## cristobalite-type BAsO4, temperature: 300, grain: 20
DFT (r2SCAN) results
κL along the highest-κ direction at 300 K (r2SCAN, BTE): 44.85 W/m·K
lattice contribution to the thermal conductivity at 300 K (directional average, single isotope per element, r2SCAN + BTE): 42.47 W/m·K
r2SCAN BTE 4ph share of heat-carrying phonon scattering at T = 300 K: 10.8 %
Λ at κ_cum/κL = 0.5 (r2SCAN phonon BTE, 300 K): 81.4 nm
κph,a (300 K, r2SCAN BTE): 44.85 W/m·K
BTE-calculated b-direction phonon thermal conductivity κph at 300 K in r2SCAN: 44.85 W/m·K

## GaGe2As in R3m
r2SCAN+rVV10 results
shear elastic modulus: 51 GPa
elastic modulus: 124 GPa